First-principles data

[r2SCAN] LaMg₂TaN₄ [Pmn2₁], T/K = 600: wavenumber below which vibrational modes carry 50% of the heat current = 49 1/cm, wavenumber below which vibrational modes carry 90% of the heat current = 226 1/cm
[r2SCAN] Y6PtO12 [R-3], at 600 K: wavenumber below which vibrational modes carry 50% of the heat current = 64 1/cm, wavenumber below which vibrational modes carry 90% of the heat current = 208 1/cm
[r²SCAN+U] CaNi(AsO4)(OH) [P212121], at 600 K: wavenumber below which vibrational modes carry 50% of the heat current = 66 1/cm, wavenumber below which vibrational modes carry 90% of the heat current = 132 1/cm
[r2SCAN] alpha-Na₂PtO₃, T/K = 300: wavenumber below which vibrational modes carry 50% of the heat current = 86 1/cm, wavenumber below which vibrational modes carry 90% of the heat current = 161 1/cm
[r2SCAN] columbite-type MgV2O6 [Pbcn], at 600 K: wavenumber below which vibrational modes carry 50% of the heat current = 90 1/cm, wavenumber below which vibrational modes carry 90% of the heat current = 326 1/cm
[r2SCAN] monoclinic zinc diarsenide, T/K = 600: wavenumber below which vibrational modes carry 50% of the heat current = 37 1/cm, wavenumber below which vibrational modes carry 90% of the heat current = 82 1/cm
[r2SCAN] Sm₂O₂S (samarium oxysulfide) [P-3m1], T/K = 300: wavenumber below which vibrational modes carry 50% of the heat current = 68 1/cm, wavenumber below which vibrational modes carry 90% of the heat current = 142 1/cm
[r²SCAN+U] Bi2CoMnO6 [C2/c], at 300 K: wavenumber below which vibrational modes carry 50% of the heat current = 42 1/cm, wavenumber below which vibrational modes carry 90% of the heat current = 200 1/cm
[r²SCAN+U] spinel manganese(IV) oxide, T/K = 600: wavenumber below which vibrational modes carry 50% of the heat current = 100 1/cm, wavenumber below which vibrational modes carry 90% of the heat current = 274 1/cm
[r²SCAN+rVV10] W₃MoS₈ [P-6m2], T/K = 600: wavenumber below which vibrational modes carry 50% of the heat current = 111 1/cm, wavenumber below which vibrational modes carry 90% of the heat current = 150 1/cm
[r²SCAN+U] Co3(BO3)2 [Pnnm], at 600 K: wavenumber below which vibrational modes carry 50% of the heat current = 77 1/cm, wavenumber below which vibrational modes carry 90% of the heat current = 253 1/cm
[r2SCAN] LiUO₂(BO₃) [P2₁/c], T/K = 300: wavenumber below which vibrational modes carry 50% of the heat current = 45 1/cm, wavenumber below which vibrational modes carry 90% of the heat current = 122 1/cm